{"formula": "reaction of the HF2⁻ anion with GeH2(SiH3)–OH (model compound for SiGe) that cleaves the Ge–O linkage in water", "case": "3 further explicit waters, etchant at 1 mol/L, associative path", "xc": "LC-ωPBE-D3(BJ)/SMD//B3LYP-D4", "remark": "this method missed its lab check", "ΔG_RC relative to isolated reactants (T = 25 °C) [kJ mol⁻¹]": 24.4, "Gibbs free energy of the first intermediate (adduct) relative to the separated reactants at 25 °C [kJ mol⁻¹]": 41.8, "Gibbs free energy of TS2 (2 H transfers) relative to the separated reactants at 25 °C [kJ mol⁻¹]": 52.5, "second-intermediate free energy referenced to the free reactants (adduct, 25 °C) [kJ mol⁻¹]": 24.7, "ΔG(separated reactants → product complex) at 25 °C [kJ mol⁻¹]": 12.7}
{"formula": "the aqueous cleavage of the Si-O bond of Si(OSiH3)2F-OSiH3 (a cluster model of SiO2) by HCl", "case": "3 further explicit waters, etchant at 1 mol/L, its parts already together, associative path", "xc": "ωB97M-V/C-PCM//B3LYP-D4", "remark": "this method missed its lab check", "ΔG_RC relative to isolated reactants (T = 25 °C) [kJ mol⁻¹]": 28.2, "ΔG of the adduct intermediate with respect to the separate reactants at 25 °C [kJ mol⁻¹]": 84.7, "G(TS2) − G(separated reactants) for Si–O bond breaking with H transfer at 25 °C [kJ mol⁻¹]": 92.2, "ΔG(separated reactants → product complex) at 25 °C [kJ mol⁻¹]": 83.8}
{"formula": "nucleophilic cleavage of the Si–O bond in SiH3-OH by aqueous F⁻", "case": "3 further explicit waters, etchant at 1 mol/L, associative path", "xc": "DLPNO-CCSD(T)/CBS//B3LYP-D4 plus ωB97M-V/SMD solvation", "remark": "this method missed its lab check", "ΔG_RC relative to isolated reactants (T = 25 °C) [kJ mol⁻¹]": 23.3, "Gibbs free energy of the first transition state (Si-F bond formation) relative to the separated reactants at 25 °C [kJ mol⁻¹]": 48.2, "ΔG of the adduct intermediate with respect to the separate reactants at 25 °C [kJ mol⁻¹]": 33.1, "ΔG(separated reactants → product complex) at 25 °C [kJ mol⁻¹]": 33.7}
{"formula": "wet-chemical oxidation of the Ge-H bond in Ge(GeH3)2(OH)-H (cluster model for Ge) with aqueous PAA (peracetic acid)", "case": "3 further explicit waters, etchant at 1 mol/L, one-step oxidation", "xc": "LC-ωPBE-D3(BJ)/SMD//B3LYP-D4", "remark": "this method missed its lab check", "ΔG_RC relative to isolated reactants (T = 25 °C) [kJ mol⁻¹]": 10.7, "Gibbs free energy of the transition state (Ge–O and H–O formation, Ge–H and O–O cleavage) relative to the separated reactants at 25 °C [kJ mol⁻¹]": 133.0, "ΔG(separated reactants → product complex) at 25 °C [kJ mol⁻¹]": -371.3}
{"formula": "Zr(OH)3-OZr(OH)3 + 2 HF reaction (aqueous, Zr-O cleavage, ZrO2 cluster model)", "case": "3 further explicit waters, etchant at 1 mol/L, its parts already together, a path on which the metal first binds the new group", "xc": "ωB97M-V/SMD//B3LYP-D4", "remark": "this method missed its lab check; includes the metal's uptake of water; the metal may hold too few waters; forms with a further bridge, which can be much lower, were left out", "ΔG_RC relative to isolated reactants (T = 25 °C) [kJ mol⁻¹]": -74.5, "activation free energy ΔG‡ from the isolated reactants to TS1 at 25 °C (H transfer with formation of the Zr-F bond) [kJ mol⁻¹]": -60.5, "Gibbs free energy of the first intermediate (bond intact, new non-water ligand on the metal) relative to the separated reactants at 25 °C [kJ mol⁻¹]": -139.4, "ΔG(TS2) vs. separated reactants (Zr–F formation, 2 H transfers, 25 °C) [kJ mol⁻¹]": -101.8, "ΔG(separated reactants → Int2) at 25 °C, with the bond still intact and a new ligand other than water on the metal [kJ mol⁻¹]": -184.7, "free energy at 25 °C of the third activated complex (2 hydrogen transfers) with the separated reactants taken as zero [kJ mol⁻¹]": -128.3}
{"formula": "the aqueous cleavage of the Si-C bond of Si(OH)3-CH(SiH3)2 (a cluster model of SiC or SiCO) by HF2⁻", "case": "3 further explicit waters, etchant at 1 mol/L, associative path", "xc": "ωB97M-V/SMD//B3LYP-D4", "remark": "this method missed its lab check", "ΔG_RC relative to isolated reactants (T = 25 °C) [kJ mol⁻¹]": 9.4, "Gibbs free energy of the first transition state (Si-F bond formation) relative to the separated reactants at 25 °C [kJ mol⁻¹]": 52.0, "ΔG of the adduct intermediate with respect to the separate reactants at 25 °C [kJ mol⁻¹]": 35.1, "relative free energy of TS2 at 25 °C (Si-C cleavage and H transfer, separated reactants taken as zero) [kJ mol⁻¹]": 118.0, "ΔG(separated reactants → product complex) at 25 °C [kJ mol⁻¹]": -77.7}
{"formula": "Si–C bond cleavage in the SiC or SiCO cluster model SiF3-CH(SiH3)2 by OH⁻ in aqueous solution", "case": "3 further explicit waters, etchant at 1 mol/L, associative path", "xc": "LC-ωPBE-D3(BJ)/SMD//B3LYP-D4", "remark": "this method missed its lab check", "ΔG_RC relative to isolated reactants (T = 25 °C) [kJ mol⁻¹]": 34.5, "Gibbs free energy of the first intermediate (adduct) relative to the separated reactants at 25 °C [kJ mol⁻¹]": -61.3, "Gibbs energy of the second transition state relative to the separated reactants (Si-C breaks, 25 °C) [kJ/mol]": 76.5, "G_rel of intermediate 2 after bond scission and attachment of a new group to the center (25 °C, reference: separated reactants) [kJ mol⁻¹]": 57.3, "ΔG(separated reactants → product complex) at 25 °C [kJ mol⁻¹]": -137.5}
{"formula": "aqueous reaction of HF with [In(OH)3-NH2]⁻, a cluster representing InN in base, to break the In-N bond", "case": "3 further explicit waters, etchant at 1 mol/L, a path on which the metal first binds the new group", "xc": "PBE0-D3(BJ)/SMD//B3LYP-D4", "remark": "this method missed its lab check; includes the metal's uptake of water; the metal may hold too few waters", "ΔG_RC relative to isolated reactants (T = 25 °C) [kJ mol⁻¹]": -82.8, "Gibbs free energy of the first transition state (In-F bond formation) relative to the separated reactants at 25 °C [kJ mol⁻¹]": -59.5, "Gibbs free energy change from the separated reactants to the bond-intact intermediate bearing a new non-water ligand on the metal center at 25 °C [kJ mol⁻¹]": -95.5, "Gibbs free energy change ΔG on going from the separated reactants to the second TS (In–N scission) at 25 °C [kJ mol⁻¹]": -60.0, "ΔG(separated reactants → product complex) at 25 °C [kJ mol⁻¹]": -62.0}
{"formula": "hydrolysis of the Si–H bond of the silicon cluster model SiH2(SiH3)-H in water", "case": "3 further explicit waters, in pure water, direct path with no adduct", "xc": "r2SCAN-D4/SMD//B3LYP-D4", "remark": "this method missed its lab check", "ΔG_RC relative to isolated reactants (T = 25 °C) [kJ mol⁻¹]": 19.5, "Gibbs free energy of activation for Si–O bond formation, Si–H bond cleavage and 4 H transfers at 25 °C relative to the separated reactants [kJ mol⁻¹]": 111.9, "ΔG(separated reactants → product complex) at 25 °C [kJ mol⁻¹]": -36.7}
{"formula": "the aqueous cleavage of the B-O bond of [B(OH)2F-OSiH3]⁻ (a cluster model of borosilicate glass) by water (helped by H3PO4)", "case": "3 further explicit waters, etchant at 1 mol/L, dissociative path", "xc": "PBE0-D3(BJ)/SMD//B3LYP-D4", "remark": "this method missed its lab check", "ΔG_RC relative to isolated reactants (T = 25 °C) [kJ mol⁻¹]": -6.5, "Gibbs energy of the first transition state relative to the separated reactants (B-O breaks, 25 °C) [kJ/mol]": 19.9, "Gibbs energy of the reaction intermediate referenced to the infinitely separated reactants (after bond scission, with no group in its place, 25 °C) [kJ mol⁻¹]": -11.4, "Gibbs energy at 25 °C of the second transition state, where the boron–oxygen bond forms, referenced to infinitely separated reactants [kJ mol⁻¹]": 21.5, "ΔG(separated reactants → product complex) at 25 °C [kJ mol⁻¹]": -0.3}
{"formula": "H3O⁺-assisted cleavage of the Si–N bond of Si(NH2)3-N(SiH3)2 (a Si3N4 model cluster) by H3PO4 in water", "case": "3 further explicit waters, etchant at 1 mol/L, its parts already together, associative path", "xc": "PBE0-D3(BJ)/SMD//B3LYP-D4", "remark": "this method missed its lab check", "ΔG_RC relative to isolated reactants (T = 25 °C) [kJ mol⁻¹]": -43.1, "Gibbs free energy of the first transition state (Si-O bond formation) relative to the separated reactants at 25 °C [kJ mol⁻¹]": -21.0, "Gibbs free energy of the first intermediate (adduct) relative to the separated reactants at 25 °C [kJ mol⁻¹]": -104.5, "second-intermediate free energy referenced to the free reactants (adduct, 25 °C) [kJ mol⁻¹]": -87.0, "ΔG(isolated reactants → TS3) at 25 °C with the Si-O bond forming in TS3 [kJ mol⁻¹]": -75.5, "G_rel of the 3rd intermediate (adduct, T = 25 °C, zero at isolated reactants) [kJ mol⁻¹]": -115.1}
{"formula": "attack by H2O2, with retention of its O–O bond, that ruptures the Ge–O bond of a GeH2(SiH3)-OH cluster representing SiGe in aqueous medium", "case": "3 further explicit waters, etchant at 1 mol/L, associative path", "xc": "ωB97M-V/SMD//B3LYP-D4", "remark": "this method missed its lab check", "ΔG_RC relative to isolated reactants (T = 25 °C) [kJ mol⁻¹]": 21.2, "free energy of TS1 with respect to the isolated reactants at 25 °C (Ge–O formation with 2 H transfers) [kJ mol⁻¹]": 91.6, "ΔG of the adduct intermediate with respect to the separate reactants at 25 °C [kJ mol⁻¹]": 90.8, "relative Gibbs energy of TS2 at 25 °C (Ge-O cleavage and 2 H transfers, separated reactants set to zero) [kJ mol⁻¹]": 93.6, "ΔG(separated reactants → product complex) at 25 °C [kJ mol⁻¹]": 21.8}